DFT results

## GeNi3PtSi3 (No. 6), biaxially strained by +0.5% in the (001) plane
GGA-PBE results
DOS near E_F (about ±0.2 eV): 0.299 states/eV per atom
strain energy E_s: 0.552 meV atom⁻¹
average in-plane stress (σ_xx + σ_yy)/2 (tensile > 0): 1.248 GPa

## LaRh2As2 (P4/nmm), +1.5% biaxial strain in the (001) plane, other dimensions held
r²SCAN results
DOS near E_F (about ±0.2 eV): 0.705 states/eV per atom
strain energy E_s: 7.427 meV atom⁻¹
average in-plane stress (σ_xx + σ_yy)/2 (tensile > 0): 4.176 GPa

## TaAgO3 (Pm-3m)
PW91 results
DOS near E_F (about ±0.2 eV): 1.319 states/eV per atom

## MnS2 (Pnnm), +1.5% uniaxial strain along [100], other dimensions held
r²SCAN results
remark: doubtful
DOS near E_F (about ±0.2 eV): 0.205 states/eV per atom

## NbMoN2 (P-6m2), at 5 GPa
r²SCAN results
DOS near E_F (about ±0.2 eV): 0.377 states/eV per atom

## N5Ti2Zr3 (No. 12), shear strain of +4.5% between the [001] and [010] directions
GGA-PBEsol results
DOS near E_F (about ±0.2 eV): 0.386 states/eV per atom
strain energy E_s: 13.68 meV atom⁻¹
shear stress: 8.963 GPa

## BaFeO6Sn2 (No. 123)
GGA-PBEsol results
DOS near E_F (about ±0.2 eV): 0.375 states/eV per atom
DOS spin polarization near E_F: -99.29 %
largest atomic spin magnetic moment: 3.640 Bohr magnetons

## GaN2Y (No. 123)
optB86b-vdW results
remark: doubtful
DOS near E_F (about ±0.2 eV): 0.147 states/eV per atom

## BaTi2NbO6 (R32), at 6 GPa
r²SCAN results
DOS near E_F (about ±0.2 eV): 0.774 states/eV per atom

## BiGaPSb (No. 25), lattice parameters set to InGaPSb values
GGA-PBEsol results
DOS near E_F (about ±0.2 eV): 0.314 states/eV per atom
average Fermi velocity: 5.735 10⁵ m/s

## C2GePb3 (No. 156), ε_biax = +1.5% in the (0001) plane, all other strains zero
GGA-PBE results
DOS near E_F (about ±0.2 eV): 0.244 states/eV per atom
average in-plane stress (σ_xx + σ_yy)/2 (tensile > 0): 1.781 GPa

## Be3BiSb (No. 25)
LAK results
DOS near E_F (about ±0.2 eV): 0.110 states/eV per atom

## Al3Cu2Pt (No. 123), shear strain of +1.12% between the [001] and [100] directions
GGA-PBE results
DOS near E_F (about ±0.2 eV): 0.260 states/eV per atom

## As2BaCuRu (No. 119), uniaxially strained by +3% along [001]
GGA-PBE results
DOS near E_F (about ±0.2 eV): 0.777 states/eV per atom
strain energy E_s: 2.705 meV atom⁻¹
uniaxial stress (tension positive): 1.351 GPa

## GeS4Sb2 (No. 166), ε_biax = +1% in the (0001) plane, all other strains zero
rVV10 results
DOS near E_F (about ±0.2 eV): 0.457 states/eV per atom
strain energy E_s: 1.871 meV atom⁻¹
average in-plane stress (σ_xx + σ_yy)/2 (tensile > 0): 1.263 GPa

## C2TaV (No. 187)
GGA-PBE results
DOS near E_F (about ±0.2 eV): 0.572 states/eV per atom
average Fermi velocity: 4.436 10⁵ m/s
Drude plasma energy ħω_p averaged over directions: 5.296 eV
free-carrier plasma energy in the ab plane: 4.529 eV
ħω_p,c: 6.566 eV
⟨ρλ⟩ (orientational average): 8.677 10⁻¹⁶ Ω m²